DFT results

When ScB2C2 (I4/mcm, tetragonal) is calculated with PET-MAD-S 1.6 (machine-learned potential), the GH is 104.1 GPa, the Hill Young's modulus EH is 261.4 GPa, the elastic stiffness constant C11 is 528.0 GPa, the elastic stiffness constant C12 is 235.2 GPa, the elastic stiffness constant C13 is 21.08 GPa and the elastic stiffness constant C33 is 226.6 GPa.